Crystal	System	Method	Calculated band gap [eV]
h-W2N3	+3.6% [0001] uniaxial strain, lateral dimensions fixed	HSE06+D3(BJ)	0.00